Computed values

When monoclinic Ba3Au2In4 [C2/m, monoclinic] is calculated with r2SCAN meta-GGA, the shear elastic modulus is 18.9 GPa, the Young's modulus is 48.5 GPa, the Poisson's ratio is 0.28, the mass density is 7.50 g/cm3, the B is 35.5 GPa and the universal elastic anisotropy index is 0.53.
When Mg3Ir2Cu [Cmmm] is calculated with r2SCAN meta-GGA, the shear elastic modulus is 65.6 GPa, the Young's modulus is 168 GPa, the Poisson's ratio is 0.28, the mass density is 9.76 g/cm3, the B is 128 GPa and the universal elastic anisotropy index is 1.1.
We ran r2SCAN+rVV10 on monoclinic Y6P2Te3Se [C2/m, monoclinic] and found that its shear elastic modulus is 48.1 GPa, its Young's modulus is 119 GPa, its Poisson's ratio is 0.24, its mass density is 5.65 g/cm3, its B is 76.5 GPa and its universal elastic anisotropy index is 0.95.
When tetragonal BaZrN2 [P4/nmm, tetragonal] is calculated with r2SCAN meta-GGA, the shear elastic modulus is 42.6 GPa, the Young's modulus is 113 GPa, the Poisson's ratio is 0.33, the mass density is 5.83 g/cm3, the B is 106 GPa and the universal elastic anisotropy index is 1.5.
When Ag2HfTeO6 [Fm-3m] is calculated with r2SCAN meta-GGA, the shear elastic modulus is 95.7 GPa, the Young's modulus is 246 GPa, the Poisson's ratio is 0.29, the mass density is 8.22 g/cm3, the B is 193 GPa and the universal elastic anisotropy index is 0.70.
We ran r2SCAN meta-GGA on HfPdAu [P4/nmm] and found that its shear elastic modulus is 65.8 GPa, its Young's modulus is 176 GPa, its Poisson's ratio is 0.33, its mass density is 15.2 g/cm3, its B is 175 GPa and its universal elastic anisotropy index is 1.3.
We ran r2SCAN meta-GGA on tetragonal Hf5Co4Pd [P4/mmm, tetragonal] and found that its shear elastic modulus is 67.7 GPa, its Young's modulus is 177 GPa, its Poisson's ratio is 0.31, its mass density is 12.5 g/cm3, its B is 151 GPa and its universal elastic anisotropy index is 0.08.
We ran r2SCAN+rVV10 on RbMnBi [P4/nmm] and found that its shear elastic modulus is 12.9 GPa, its Young's modulus is 32.6 GPa, its Poisson's ratio is 0.26, its mass density is 5.88 g/cm3, its B is 22.6 GPa and its universal elastic anisotropy index is 1.3.
When monoclinic Sr2Ga [C2/m, monoclinic] is calculated with r2SCAN+rVV10, the shear elastic modulus is 12.7 GPa, the Young's modulus is 31.5 GPa, the Poisson's ratio is 0.24, the mass density is 3.44 g/cm3, the B is 19.8 GPa and the universal elastic anisotropy index is 0.62.
We ran r2SCAN meta-GGA on trigonal AgPdAsO6 [P-31c, trigonal] and found that its shear elastic modulus is 64.0 GPa, its Young's modulus is 167 GPa, its Poisson's ratio is 0.30, its mass density is 6.47 g/cm3, its B is 132 GPa and its universal elastic anisotropy index is 0.75.
We ran r2SCAN+rVV10 on rhombohedral CaLaBiTe [R3m, rhombohedral] and found that its shear elastic modulus is 26.7 GPa, its Young's modulus is 66.7 GPa, its Poisson's ratio is 0.25, its mass density is 6.19 g/cm3, its B is 44.0 GPa and its universal elastic anisotropy index is 0.77.
We ran r2SCAN meta-GGA on monoclinic K2MoH7 [C2/c, monoclinic] and found that its shear elastic modulus is 25.8 GPa, its Young's modulus is 63.6 GPa, its Poisson's ratio is 0.23, its mass density is 2.74 g/cm3, its B is 38.9 GPa and its universal elastic anisotropy index is 0.62.